| Compound | Space group | Functional | Remark | Formation energy [eV atom⁻¹] |
|---|---|---|---|---|
| InGa2Al | Pmmm | TM | doubtful: it includes the strain energy of another functional's geometry | 0.0 |
| TaPd | P4/nmm, No. 129 | HSE06 | doubtful: it includes the strain energy of another functional's geometry | -0.5 |
| Hf2ZrSnSe8 | C2/m, No. 12 | vdW-DF | doubtful: it includes the strain energy of another functional's geometry | -1.1 |
| RaTe3 | P-421m, No. 113 | PBEsol | - | -0.9 |
| BaCuSn | P4/nmm | r2SCAN+SOC | - | -0.4 |
| Al2BN2P | Imm2, No. 44 | LDA | doubtful: it includes the strain energy of another functional's geometry | -1.0 |
| HfAuIn | F-43m, No. 216 | TM | - | -0.3 |
| hafnium tritelluride | P21/m, No. 11 | rVV10 | - | -0.5 |
| NiCu5 | P2/m, No. 10 | PBEsol | - | 0.0 |
| Ti2GaC | R3m, No. 160 | MACE-MPA-0 (machine-learned potential) | - | -0.8 |
| In4NSbPAs | Cm, No. 8 | r2SCAN+D4 | doubtful: it includes the strain energy of another functional's geometry | -0.2 |
| BaSrSb | P4/nmm | PBEsol | - | -0.8 |